{"compound": "low-density amorphous InGaZnO₄ (5.53 g/cm³)", "system": "O atom (bonded to 3 Ga; 3.22 Å from the defect) at an O vacancy holding one H (charge -1; as H on metal; the missing O was bonded to 1 Ga and 2 Zn; nearest metals Zn at 1.8 Å, Zn at 2.5 Å, Ga at 2.7 Å, Zn at 3.4 Å and Ga at 3.8 Å)", "method": "LAK on r2SCAN geometries", "remark": "such values missed their lab check; a learned potential made the glass; metals trap two of the electrons, and in HSE06 such forms are almost never as stable as charge +1", "quadrupole coupling C_Q of ¹⁷O [MHz]": 4.97}